Calculated properties

formula & case & method & remark & base-10 logarithm of the equilibrium fractional coverage of the intact adsorbate at 250 °C, without reactions \\
\hline
clean W(110) & tricarbonyl(trimethylenemethane)ruthenium adsorbed on a full inhibitor layer of (dimethylamino)trimethylsilane (bound by SiMe3(NMe2) → SiC5H14N* + ½ H2; 2.0 per nm²), less one molecule per cell,, A = 1.48 nm², P = 10 Pa & transition-state theory on optB88-vdW//r2SCAN+rVV10 & not checked against measurements; with estimated vibrations & 0.0 \\